Calculated properties

At the r2SCAN shifted to the HSE06 gap level, ZnSnAsP (Cc) shows a long-wavelength limit of the optical refractive index n∞ of 3.32, a high-frequency dielectric constant ε∞ of 11.0, a RI at 589 nm of 3.98, a long-wavelength Δn of 0.063, an optical birefringence at 589 nm of 0.143 and a direct absorption edge (α = 1 μm⁻¹) of 1.24 eV. At the r2SCAN shifted to the HSE06 gap level, BiY3O6 (R-3) shows a long-wavelength limit of the optical refractive index n∞ of 2.07, a high-frequency dielectric constant ε∞ of 4.28, a RI at 589 nm of 2.13, a long-wavelength Δn of 0.004, an optical birefringence at 589 nm of 0.009 and a Vd of 25. According to r2SCAN+rVV10 shifted to the HSE06 gap, SnY2S4 (C2/m) has a long-wavelength limit of the optical refractive index n∞ of 2.67, a high-frequency dielectric constant ε∞ of 7.10, a RI at 589 nm of 3.09, a long-wavelength Δn of 0.148, an optical birefringence at 589 nm of 0.453 and a direct absorption edge (α = 1 μm⁻¹) of 2.14 eV. According to r2SCAN shifted to the HSE06 gap, SrCaCu2O4 (Amm2) has a long-wavelength limit of the optical refractive index n∞ of 2.17, a high-frequency dielectric constant ε∞ of 4.69, a RI at 589 nm of 2.31, a long-wavelength Δn of 0.792, an optical birefringence at 589 nm of 1.052 and a direct absorption edge (α = 1 μm⁻¹) of 3.39 eV. According to r2SCAN+rVV10 shifted to the HSE06 gap, C3H11ClNOP (P-1) has a long-wavelength limit of the optical refractive index n∞ of 1.60, a high-frequency dielectric constant ε∞ of 2.55, a RI at 589 nm of 1.61, a long-wavelength Δn of 0.032, an optical birefringence at 589 nm of 0.034 and a Vd of 57. According to r2SCAN+rVV10 shifted to the HSE06 gap, AcHTe (P-6m2) has a long-wavelength limit of the optical refractive index n∞ of 2.68, a high-frequency dielectric constant ε∞ of 7.19, a RI at 589 nm of 2.90, a long-wavelength Δn of 0.090, an optical birefringence at 589 nm of 0.097 and a Vd of 9.6. At the r2SCAN+rVV10 shifted to the HSE06 gap level, Ba8Bi5F (I-4) shows a long-wavelength limit of the optical refractive index n∞ of 3.14, a high-frequency dielectric constant ε∞ of 9.84, a RI at 589 nm of 3.54, a long-wavelength Δn of 0.160, an optical birefringence at 589 nm of 0.150 and a direct absorption edge (α = 1 μm⁻¹) of 1.13 eV. According to r2SCAN shifted to the HSE06 gap, Ga2LiSbO6 (C2/c) has a long-wavelength limit of the optical refractive index n∞ of 1.84, a high-frequency dielectric constant ε∞ of 3.39, a RI at 589 nm of 1.87, a long-wavelength Δn of 0.026, an optical birefringence at 589 nm of 0.025 and a Vd of 37. According to r2SCAN+rVV10 shifted to the HSE06 gap, BaSI (C2/m) has a long-wavelength limit of the optical refractive index n∞ of 2.05, a high-frequency dielectric constant ε∞ of 4.19, a RI at 589 nm of 2.11, a long-wavelength Δn of 0.187, an optical birefringence at 589 nm of 0.204 and a direct absorption edge (α = 1 μm⁻¹) of 3.26 eV. At the r2SCAN+rVV10 shifted to the HSE06 gap level, C15H16AgN3O3S (P-1) shows a long-wavelength limit of the optical refractive index n∞ of 1.83, a high-frequency dielectric constant ε∞ of 3.33, a RI at 589 nm of 1.89, a long-wavelength Δn of 0.417, an optical birefringence at 589 nm of 0.486 and a Vd of 17. According to r2SCAN+rVV10 shifted to the HSE06 gap, PuPbAgCl6 (P4_2nm) has a long-wavelength limit of the optical refractive index n∞ of 1.82, a high-frequency dielectric constant ε∞ of 3.30, a RI at 589 nm of 1.85, a long-wavelength Δn of 0.036, an optical birefringence at 589 nm of 0.037 and a Vd of 36. At the r2SCAN shifted to the HSE06 gap level, InMn2AgS4 (I-42m) shows a long-wavelength limit of the optical refractive index n∞ of 2.38, a high-frequency dielectric constant ε∞ of 5.67, a RI at 589 nm of 2.55, a long-wavelength Δn of 0.012, an optical birefringence at 589 nm of 0.006 and a direct absorption edge (α = 1 μm⁻¹) of 2.72 eV. At the r2SCAN+rVV10 shifted to the HSE06 gap level, SrPb3Se4 (I4/mmm) shows a long-wavelength limit of the optical refractive index n∞ of 3.53, a high-frequency dielectric constant ε∞ of 12.4, a RI at 589 nm of 4.67, a long-wavelength Δn of 0.209, an optical birefringence at 589 nm of 0.673 and a direct absorption edge (α = 1 μm⁻¹) of 1.29 eV. At the r2SCAN+rVV10 shifted to the HSE06 gap level, Tl2Cd3Sb3 (C2/m) shows a long-wavelength limit of the optical refractive index n∞ of 5.03, a high-frequency dielectric constant ε∞ of 25.3, a RI at 589 nm of 5.04, a long-wavelength Δn of 0.604, an optical birefringence at 589 nm of 0.568 and a direct absorption edge (α = 1 μm⁻¹) of 0.64 eV. At the r2SCAN shifted to the HSE06 gap level, HfRb3F7 (Cm) shows a long-wavelength limit of the optical refractive index n∞ of 1.43, a high-frequency dielectric constant ε∞ of 2.04, a RI at 589 nm of 1.44, a long-wavelength Δn of 0.001, an optical birefringence at 589 nm of 0.001 and a Vd of 95. At the r2SCAN+rVV10 shifted to the HSE06 gap level, MgSn2Se4 (C2/m) shows a long-wavelength limit of the optical refractive index n∞ of 3.74, a high-frequency dielectric constant ε∞ of 14.0, a RI at 589 nm of 3.45, a long-wavelength Δn of 1.031, an optical birefringence at 589 nm of 0.951 and a direct absorption edge (α = 1 μm⁻¹) of 1.09 eV. According to r2SCAN+rVV10 shifted to the HSE06 gap, C12H9ClN4OS (P-1) has a long-wavelength limit of the optical refractive index n∞ of 1.88, a high-frequency dielectric constant ε∞ of 3.53, a RI at 589 nm of 1.95, a long-wavelength Δn of 0.547, an optical birefringence at 589 nm of 0.637 and a Vd of 15. According to r2SCAN+U shifted to the HSE06 gap, MnMg3Li2O6 (C2/m) has a long-wavelength limit of the optical refractive index n∞ of 1.98, a high-frequency dielectric constant ε∞ of 3.93, a RI at 589 nm of 2.05, a long-wavelength Δn of 0.065, an optical birefringence at 589 nm of 0.077 and a Vd of 18. At the r2SCAN shifted to the HSE06 gap level, SrGa2S4 (Cccm) shows a long-wavelength limit of the optical refractive index n∞ of 2.19, a high-frequency dielectric constant ε∞ of 4.81, a RI at 589 nm of 2.27, a long-wavelength Δn of 0.145, an optical birefringence at 589 nm of 0.162 and a Vd of 22. At the r2SCAN+U shifted to the HSE06 gap level, SnNbMoO6 (P42nm) shows a long-wavelength limit of the optical refractive index n∞ of 2.33, a high-frequency dielectric constant ε∞ of 5.45, a RI at 589 nm of 2.54, a long-wavelength Δn of 0.125, an optical birefringence at 589 nm of 0.157 and a direct absorption edge (α = 1 μm⁻¹) of 1.70 eV. According to r2SCAN+rVV10 shifted to the HSE06 gap, SnAl2SrS6 (C2/c) has a long-wavelength limit of the optical refractive index n∞ of 2.42, a high-frequency dielectric constant ε∞ of 5.84, a RI at 589 nm of 2.66, a long-wavelength Δn of 0.097, an optical birefringence at 589 nm of 0.250 and a direct absorption edge (α = 1 μm⁻¹) of 1.88 eV. According to r2SCAN+U shifted to the HSE06 gap, Cr3TiP6O24 (P1) has a long-wavelength limit of the optical refractive index n∞ of 2.87, a high-frequency dielectric constant ε∞ of 8.22, a RI at 589 nm of 1.53, a long-wavelength Δn of 0.327, an optical birefringence at 589 nm of 0.345 and a direct absorption edge (α = 1 μm⁻¹) of 1.18 eV. At the r2SCAN+U shifted to the HSE06 gap level, Sr2FeCO3F5 (P2_1/c) shows a long-wavelength limit of the optical refractive index n∞ of 1.58, a high-frequency dielectric constant ε∞ of 2.48, a RI at 589 nm of 1.59, a long-wavelength Δn of 0.103, an optical birefringence at 589 nm of 0.114 and a Vd of 49. According to r2SCAN+rVV10 shifted to the HSE06 gap, Ge2TeS2 (Cc) has a long-wavelength limit of the optical refractive index n∞ of 2.60, a high-frequency dielectric constant ε∞ of 6.73, a RI at 589 nm of 3.04, a long-wavelength Δn of 0.387, an optical birefringence at 589 nm of 0.733 and a direct absorption edge (α = 1 μm⁻¹) of 2.26 eV.